Simulation summary

With GGA-PBEsol, we obtain for YZn2Ga6 (P6/mmm) an E_form of -0.1 eV per atom. Calculations on Cd4Se3Te (R3m) with r2SCAN+rVV10 (remark: doubtful: it includes the strain energy of another functional's geometry) yield an E_form of -0.6 eV per atom. Calculations on SrCo2O3 (Cmmm) with BEEF-vdW yield an E_form of -1.5 eV per atom. With PET-OMAD-S (machine-learned potential), we obtain for Ti3Se4Te2 (C2/m) (remark: doubtful: it includes the strain energy of another functional's geometry) an E_form of -1.0 eV per atom. Calculations on Ag8In (I4/mmm) with GGA-PBEsol yield an E_form of 0.0 eV per atom. With GGA-PBEsol, we obtain for W3CAs (Cmcm) an E_form of 0.1 eV per atom. Calculations on W2MoSi5C8 (R3m) with r²SCAN yield an E_form of 0.1 eV per atom. Calculations on Mg2HgSnSe4 (Pmm2) with MACE-MPA-0 (machine-learned potential) yield an E_form of -0.7 eV per atom.